First-principles data

According to PET-OMAD-S (machine-learned potential), NbAu in P21/m has a bulk modulus B of 172 GPa.